Simulation summary

With harmonic transition-state theory on rev-vdW-DF2, we obtain for the reaction Sc(MeCp)2* + H* → Sc(MeCp)* + MeCpH* on Sc/Si-terminated ScSi(010) (axes c < a < b) (MeCpH: 1-methylcyclopentadiene) (remark: this method missed its lab check on barriers; the saddle is only one stage's, and another may be higher; DFT didn't follow the whole path) a 200 °C forward rate constant per site at unit coverages, log10(k/s⁻¹) of -10.9, a 300 °C forward rate constant per site at unit coverages, log10(k/s⁻¹) of -6.6, a 400 °C forward rate constant per site at unit coverages, log10(k/s⁻¹) of -3.6 and a log10 of the reverse rate constant in s⁻¹ at 300 °C, per site at unit coverages of 10.3.
With harmonic transition-state theory on optB88-vdW//rev-vdW-DF2, we obtain for Cl loss from adsorbed NiCl2 to give NiCl* and Cl* on the Ni/Si termination of NiSi(111) after preadsorption of 5.2 I atoms nm⁻² (1.16 nm² surface supercell) (remark: the same calculation in rev-vdW-DF2 missed its lab check on clean surfaces' barriers; the layer rearranges into a higher form than its reference, and a lower one may exist; it may split as it lands; the barrier may be too high, as the path starts above the reactants' lowest state; the saddle has no imaginary mode on a rigid slab; the saddle is mainly another motion than the bond's breaking) a log10(kf/s⁻¹) at 200 °C of 8.2, a log10(kf/s⁻¹) at 300 °C of 9.0 and a log10(kf/s⁻¹) at 400 °C of 9.6.
With harmonic transition-state theory on rev-vdW-DF2, we obtain for N2H4* → NH2NH* + H* on Ir(111) precovered with 2.9 PF3/nm² (1.03 nm² surface supercell) (remark: this method missed its lab check on clean surfaces' barriers) a log10(kf/s⁻¹) at 200 °C of 6.2, a log10(kf/s⁻¹) at 300 °C of 7.3, a log10(kf/s⁻¹) at 400 °C of 8.1 and a log10 of the reverse rate constant in s⁻¹ at 300 °C, per site at unit coverages of 4.8.
With harmonic transition-state theory on optB88-vdW//rev-vdW-DF2, we obtain for the reaction Si3H8* + F* → SiH3SiH2SiH2* + HF* on Si-terminated TaSi2(10-12) precovered with 15.7 F per nm² (1.53 nm² surface supercell) (remark: the same calculation in rev-vdW-DF2 missed its lab check on clean surfaces' barriers; the surface itself rearranges; the layer rearranges into a lower form than its reference; an adsorbed state may be short-lived; it may split as it lands; the layer rearranges into a higher form than its reference, and a lower one may exist; the layer has a lower arrangement that the search missed; the barrier may be far too high, as the path may not begin at the reactant's lowest pose; the search may have missed a lower arrangement of the layer; may include a further rebuilding of the surface) a 200 °C forward rate constant per site at unit coverages, log10(k/s⁻¹) of -25.0, a 300 °C forward rate constant per site at unit coverages, log10(k/s⁻¹) of -18.5 and a 400 °C forward rate constant per site at unit coverages, log10(k/s⁻¹) of -13.9.
With harmonic transition-state theory on optB88-vdW//rev-vdW-DF2, we obtain for the reaction Al(CH3CH(CH2)CH3)3* → Al(CH3CH(CH2)CH3)2* + CH3CH(CH2)CH3* on Al-terminated RuAl(100) (remark: the same calculation in rev-vdW-DF2 missed its lab check on barriers) a log10(kf/s⁻¹) at 200 °C of 6.9, a log10(kf/s⁻¹) at 300 °C of 8.1 and a log10(kf/s⁻¹) at 400 °C of 8.9.
Calculations on the reaction Al(hfac)(CH3)2* → Al(hfac)(CH3)* + CH3* on Rh(111) (hfac: hexafluoroacetylacetonate) with harmonic transition-state theory on rev-vdW-DF2 (remark: this method missed its lab check on barriers; a bond is so stretched that an adsorbate may be little more than its pieces) yield a log10(kf/s⁻¹) at 200 °C of 11.5, a log10(kf/s⁻¹) at 300 °C of 11.7 and a log10(kf/s⁻¹) at 400 °C of 11.9.
With harmonic transition-state theory on RPBE//rev-vdW-DF2, we obtain for the cleavage of CH3C(CH)N* into CH2C(CH)N* and H* on the Al/Cu-terminated (101) surface of θ-phase CuAl2 (remark: the surface itself rearranges) a log10(kf/s⁻¹) at 200 °C of -0.6, a log10(kf/s⁻¹) at 300 °C of 1.6, a log10(kf/s⁻¹) at 400 °C of 3.3 and a log10 of the reverse rate constant in s⁻¹ at 300 °C, per site at unit coverages of 6.2.
Calculations on HCHO* → HCO* + H* on ethylbenzene-precovered Mo(110) (1.7 molecules/nm²) (1.75 nm² cell, PhEt: ethylbenzene) with harmonic transition-state theory on RPBE//rev-vdW-DF2 (remark: the search may have missed a lower arrangement of the layer) yield a log10(kf/s⁻¹) at 200 °C of 9.1, a log10(kf/s⁻¹) at 300 °C of 9.9, a log10(kf/s⁻¹) at 400 °C of 10.4 and a log10 of the reverse rate constant in s⁻¹ at 300 °C, per site at unit coverages of 4.8.
With harmonic transition-state theory on optB88-vdW//rev-vdW-DF2, we obtain for HCHO* → CH2* + O* on Ru(0001) precovered with 9.8 CO/nm² (1.02 nm² surface supercell) (remark: the same calculation in rev-vdW-DF2 missed its lab check on clean surfaces' barriers) a log10(kf/s⁻¹) at 200 °C of 0.8, a log10(kf/s⁻¹) at 300 °C of 2.8, a log10(kf/s⁻¹) at 400 °C of 4.2 and a log10 of the reverse rate constant in s⁻¹ at 300 °C, per site at unit coverages of -2.6.
Calculations on ZrF2* → ZrF* + F* on the Al-terminated D0₂₃ ZrAl3(110) surface with harmonic transition-state theory on RPBE//rev-vdW-DF2 (remark: the saddle has no imaginary mode on a rigid slab) yield a log10(kf/s⁻¹) at 200 °C of 4.3, a log10(kf/s⁻¹) at 300 °C of 5.8, a log10(kf/s⁻¹) at 400 °C of 6.9 and a log10 of the reverse rate constant in s⁻¹ at 300 °C, per site at unit coverages of 6.8.
With harmonic transition-state theory on optB88-vdW//rev-vdW-DF2, we obtain for the reaction Ni(tmeda)Cl2* → Ni(tmeda)Cl* + Cl* on Al/Ni-terminated NiAl(110) precovered with 7.3 CH3 per nm² (1.64 nm² cell, tmeda: tetramethylethylenediamine) (remark: the same calculation in rev-vdW-DF2 missed its lab check on clean surfaces' barriers; only an estimate, as no saddle converged; may be too fast, as any rise to the separated fragments isn't counted) a log10(kf/s⁻¹) at 200 °C of 5.7, a log10(kf/s⁻¹) at 300 °C of 6.9 and a log10(kf/s⁻¹) at 400 °C of 7.8.
With harmonic transition-state theory on rev-vdW-DF2, we obtain for the reaction Zn(C2H5)2* + WOF4* → Zn(C2H5)2F* + WOF3* on W(110) (remark: this method missed its lab check on barriers; only an estimate, as no saddle converged; further bonds break past the saddle) a 200 °C forward rate constant per site at unit coverages, log10(k/s⁻¹) of -10.6, a 300 °C forward rate constant per site at unit coverages, log10(k/s⁻¹) of -6.5 and a 400 °C forward rate constant per site at unit coverages, log10(k/s⁻¹) of -3.5.
Calculations on the surface reaction cyclo[CH2CH2CH2CH2CH2CH2]* -> cyclo[CH2CH2CH2CH2CH2CH]* + H* on the (131) face of C54 TiSi2, Si/Ti-terminated, in the a < b < c setting with harmonic transition-state theory on rev-vdW-DF2 (remark: this method missed its lab check on barriers) yield a log10(kf/s⁻¹) at 200 °C of 4.5, a log10(kf/s⁻¹) at 300 °C of 5.9, a log10(kf/s⁻¹) at 400 °C of 6.8, a log10 of the reverse rate constant in s⁻¹ at 300 °C, per site at unit coverages of 7.7 and a log10 of the reactive sticking probability at 300 °C of -3.2.
With harmonic transition-state theory on rev-vdW-DF2, we obtain for the reaction HfCpCl3* → HfCpCl2* + Cl* on Si-terminated HfSi(210) (axes b < c < a) (remark: this method missed its lab check on barriers) a log10(kf/s⁻¹) at 200 °C of 8.8, a log10(kf/s⁻¹) at 300 °C of 9.5, a log10(kf/s⁻¹) at 400 °C of 10.0, a log10 of the reverse rate constant in s⁻¹ at 300 °C, per site at unit coverages of 5.8 and a log10 of the reactive sticking probability at 300 °C of 0.0.
Calculations on the reaction H2* → 2 H* on Si-terminated tetragonal WSi2(112) precovered with 4.8 CH per nm² (1.24 nm² cell) with harmonic transition-state theory on r2SCAN+rVV10//rev-vdW-DF2 (remark: the same calculation in rev-vdW-DF2 missed its lab check on clean surfaces' barriers; the surface itself rearranges) yield a log10(kf/s⁻¹) at 200 °C of 3.8, a log10(kf/s⁻¹) at 300 °C of 4.8, a log10(kf/s⁻¹) at 400 °C of 5.5, a log10 of the reverse rate constant in s⁻¹ at 300 °C, per site at unit coverages of -5.4 and a log₁₀ of the reaction probability per gas-surface collision at 300 °C, without blocking by the layer of -6.7.
Calculations on the reaction SiH4* → SiH3* + H* on Si-terminated PtSi(011) (axes b < a < c) precovered with 17.7 Pt per nm² (1.58 nm² cell) with harmonic transition-state theory on optB88-vdW//rev-vdW-DF2 (remark: the same calculation in rev-vdW-DF2 missed its lab check on clean surfaces' barriers; an adsorbed state may be short-lived; it may split as it lands; the saddle has no imaginary mode on a rigid slab) yield a log10(kf/s⁻¹) at 200 °C of 10.7, a log10(kf/s⁻¹) at 300 °C of 10.9 and a log10(kf/s⁻¹) at 400 °C of 11.0.
Calculations on the dissociation of adsorbed AlCl3 into adsorbed AlCl2 and Cl on PF3-precovered Al/Co-terminated CoAl(110) (3.3 PF3/nm²) (0.91 nm² surface supercell) with harmonic transition-state theory on rev-vdW-DF2 (remark: this method missed its lab check on clean surfaces' barriers; may be too fast, as any rise to the separated fragments isn't counted; further bonds break past the saddle) yield a log10(kf/s⁻¹) at 200 °C of 9.3, a log10(kf/s⁻¹) at 300 °C of 10.0, a log10(kf/s⁻¹) at 400 °C of 10.4 and a log₁₀ of the reaction probability per gas-surface collision at 300 °C, without blocking by the layer of 0.0.
With harmonic transition-state theory on RPBE//rev-vdW-DF2, we obtain for the dissociation of adsorbed CCHNH2 into adsorbed CCHNH and H on the Co/Si-terminated CoSi2(110) surface a log10(kf/s⁻¹) at 200 °C of -0.1, a log10(kf/s⁻¹) at 300 °C of 2.0, a log10(kf/s⁻¹) at 400 °C of 3.4 and a log10 of the reverse rate constant in s⁻¹ at 300 °C, per site at unit coverages of 4.7.
Calculations on the reaction TiCpCl3* → TiCpCl2* + Cl* on Al-terminated γ-TiAl(110) precovered with 5.8 C2H5 per nm² (1.37 nm² surface supercell) with harmonic transition-state theory on RPBE//rev-vdW-DF2 (remark: the surface itself rearranges; the layer rearranges into a higher form than its reference, and a lower one may exist; may include a further rebuilding of the surface; a lower path, on which other bonds change too, may exist; may be too fast, as any rise to the separated fragments isn't counted; the reactant is unbound in this method, so this means little) yield a log10(kf/s⁻¹) at 200 °C of -9.5, a log10(kf/s⁻¹) at 300 °C of -5.5 and a log10(kf/s⁻¹) at 400 °C of -2.7.
With harmonic transition-state theory on rev-vdW-DF2, we obtain for the reaction MoCl4* → MoCl3* + Cl* on Si-terminated Mo5Si3(110) (remark: this method missed its lab check on barriers; a bond is so stretched that an adsorbate may be little more than its pieces; the path may not begin at the reactant's pose; it probably has a faster way to split) a log10(kf/s⁻¹) at 200 °C of 12.4, a log10(kf/s⁻¹) at 300 °C of 12.5 and a log10(kf/s⁻¹) at 400 °C of 12.5.
Calculations on the reaction AlH* → Al* + H* on Al/Cu-terminated η2-CuAl(001) (axes b < c < a) with harmonic transition-state theory on r2SCAN+rVV10//rev-vdW-DF2 (remark: the same calculation in rev-vdW-DF2 missed its lab check on barriers) yield a log10(kf/s⁻¹) at 200 °C of 4.7, a log10(kf/s⁻¹) at 300 °C of 6.2, a log10(kf/s⁻¹) at 400 °C of 7.2 and a log10 of the reverse rate constant in s⁻¹ at 300 °C, per site at unit coverages of 8.5.
Calculations on loss of the Cp ligand from surface-bound AlCpCl2, with AlCl2 and Cp both left adsorbed, on Al/Ir-terminated IrAl(110) with harmonic transition-state theory on rev-vdW-DF2 (remark: this method missed its lab check on barriers; an adsorbate's ring lies on the surface, and has nearly left its metal) yield a log10(kf/s⁻¹) at 200 °C of 5.2, a log10(kf/s⁻¹) at 300 °C of 6.9 and a log10(kf/s⁻¹) at 400 °C of 8.1.